DFT results

Formula & Space group & Case & Theory & Remark & Result & experiment \\
\hline
VSb$_3$Se$_8$ & R$\bar{3}$m & - & r²SCAN & doubtful: it includes the strain energy of another functional's geometry & ΔH$_f$ -0.38 eV per atom & - \\
chalcopyrite silver indium diselenide & I$\bar{4}$2d & - & PBEsol0 & - & computed largest spacing between adjacent energy levels near the Fermi level 1.484 eV; computed energy separation between the highest filled and lowest empty states 1.484 eV & band gap = 1.2 eV (chalcopyrite, 298 K) \\
InAlSb$_2$ & P$\bar{4}$m2 & (100) facet, d$_{slab}$ = 6.7 Å & HSE06 & - & γ$_{surf}$ 0.54 J/m2 & - \\
CaLa$_2$Zn & Immm & - & mBEEF & - & DOS within ~0.2 eV of E$_F$ 0.937 states/eV per atom; ⟨v$_F$⟩ 3.184 10⁵ m/s & - \\
Fe$_7$Ga$_3$ & C2/m & (100) facet, d$_{slab}$ = 12.7 Å & PBEsol & - & vacuum work function 4.38 eV & - \\
CdZn4S2Te3 & R3m & - & HISS+SOC & - & conduction-band effective mass 0.18 m_e & - \\
Cu$_2$CdSiSe$_2$Te$_2$ & C2 & point defect Bi$_{\mathrm{Si}}$, sublattice concentration 1/5 & TM & doubtful: the moment doesn't fit the electron count, so bands are partly filled on this k-mesh & computed largest spacing between adjacent energy levels near the Fermi level 0.507 eV; computed energy separation between the highest filled and lowest empty states 0.000 eV & - \\
Sc$_4$GaAlN$_2$ & P$\bar{6}$m2 & (11$\bar{2}$0) facet, d$_{slab}$ = 8.0 Å & PBEsol & - & computed band gap 0.00 eV & - \\
iron(III) chloride (FeCl$_3$) & P1 & - & rVV10 & - & largest on-site spin moment 3.566 μ_B & FeCl3 (rhombohedral): ordered moment = 4.3 μB (for Fe, neutron diffraction) \\
CaCu$_2$O$_3$ & Pmmn & point defect Zr$_{\mathrm{Ca}}$, sublattice concentration 1/8 & r²SCAN & - & unit cell dimension a 4.242 Å; cell length b 9.753 Å; cell parameter along the c axis 3.526 Å; ⟨d⟩ from the doped site to its 6 NNs 2.129 Å; atomic volume change ΔΩ/Ω$_0$ 0.012 % & - \\
TaSi$_2$C$_3$ & P3m1 & - & PBEsol & - & DOS within ~0.2 eV of E$_F$ 0.436 states/eV per atom & - \\
VRhSb & F$\bar{4}$3m & (110) facet, d$_{slab}$ = 10.6 Å & LDA & - & vacuum work function 4.42 eV & - \\
PtCu$_6$ & R$\bar{3}$ & - & LDA & - & DOS within ~0.4 eV of E$_F$ 0.321 states/eV per atom & - \\
IrCo & Pnma & (100) facet, d$_{slab}$ = 9.1 Å & r²SCAN & - & DOS within ~0.2 eV of E$_F$ 1.190 states/eV per atom; electron spin polarization in an energy window around E$_F$ 6.17 %; largest on-site spin moment 2.073 μ_B & - \\
VNiGa$_2$ & P4/mmm & - & PBEsol & - & Θ$_D$ (elastic) 409.4 K & - \\
HfZrPd$_2$Ge$_2$ & Cm & - & N12 & doubtful: it includes the strain energy of another functional's geometry & ZrPdGe–HfPdGe mixing energy (P63mc endmembers as reference) -0.943 meV per atom & - \\
WMoS$_2$Se$_2$ & P2/m & - & PET-MAD-S 1.6+D3(BJ) (machine-learned potential) & - & frequency of the lowest Γ-point optical mode (negative values denote imaginary frequencies) 18.95 cm⁻¹ & - \\
Mg$_5$La$_6$Ag & Cmmm & point defect Ag$_{\mathrm{La}}^{0}$ (14-fold site), cell size N$_{atoms}$ = 36 & r²SCAN & - & average nearest-neighbor outward relaxation at the defect site -0.121 Å; maximum displacement of a host atom from its unrelaxed position 0.485 Å & - \\
L21 CrCo$_2$Ge & - & (110) facet, d$_{slab}$ = 8.0 Å & WC & - & vacuum work function 4.49 eV & - \\
Zr2V3Mn & R-3m & Hf substituting for Zr, 1 in 8 & r²SCAN & - & unit cell dimension a 5.293 Å; cell parameter along the c axis 11.72 Å; ⟨d⟩ from the doped site to its 16 NNs 3.031 Å; atomic volume change ΔΩ/Ω$_0$ -0.269 % & - \\
HfZr$_2$Ni$_4$Ge$_2$Si$_2$ & Immm & - & AM05 & - & DOS within ~0.4 eV of E$_F$ 0.411 states/eV per atom & - \\
strontium carbonate (SrCO$_3$) & Imm2 & point defect B$_{\mathrm{C}}$, sublattice concentration 1/8 & r²SCAN & - & total magnetic moment per cell 1 μ_B; largest on-site spin moment 0.297 μ_B & - \\
MgZnO$_2$ & Pmc2$_1$ & point defect N$_{\mathrm{O}}$ (next to 3 Mg and 1 Zn), sublattice concentration 1/16 & LDA & - & computed largest spacing between adjacent energy levels near the Fermi level 1.273 eV; computed energy separation between the highest filled and lowest empty states 0.000 eV & Mg0.5Zn0.5O (alloy): band gap = 4.5 eV (film, metastable solid solution) \\
ScHfNi & Pnma & (001) facet, d$_{slab}$ = 15.3 Å & HSE06 & - & computed band gap 0.00 eV & - \\
Mg$_6$Zn$_2$SeS$_5$Te$_2$ & Fmm2 & - & SevenNet-0 (machine-learned potential) & - & polycrystalline shear wave velocity 2.282 km/s; Θ$_D$ (elastic) 260.2 K & - \\
stannite copper cobalt tin selenide & - & substitutional vanadium on the Sn site, sublattice concentration 1/4 & N12 & - & substitution energy 0.26 eV & - \\
Hf$_2$ZrTi$_3$In$_2$ & Fmmm & - & vdW-DF-cx & doubtful: it includes the strain energy of another functional's geometry & HfTi$_2$In–HfZr$_2$In mixing energy (P4/mmm endmembers as reference) 14.20 meV per atom & - \\
InGa$_6$Sb$_7$ & P1 & - & HSE06 & - & computed largest spacing between adjacent energy levels near the Fermi level 0.637 eV; computed energy separation between the highest filled and lowest empty states 0.637 eV & - \\
cubic perovskite BaOsO$_3$ & - & point defect Sb$_{\mathrm{Os}}$, sublattice concentration 1/7 & vdW-DF & - & DOS within ~0.4 eV of E$_F$ 0.581 states/eV per atom; electron spin polarization in an energy window around E$_F$ 1.99 %; total magnetic moment per cell 4.65 μ_B; largest on-site spin moment 0.502 μ_B & - \\
W$_2$IrRh & - & (110) slab, ca. 8 Å thick, outermost rhodium exchanged for nickel & r²SCAN & - & DOS within ~0.2 eV of E$_F$ 0.750 states/eV per atom & - \\
Cd$_3$InGaO$_6$ & R3m & point defect N$_{\mathrm{O}}$ (site 5 of 6), 16.7% N substitution & r²SCAN & - & total magnetic moment per cell 1 μ_B; largest on-site spin moment 0.826 μ_B & - \\
BaAg$_2$SnS$_2$Se$_2$ & C2 & (100) facet, d$_{slab}$ = 8.2 Å & PBEsol & - & γ$_{surf}$ 0.27 J/m2 & - \\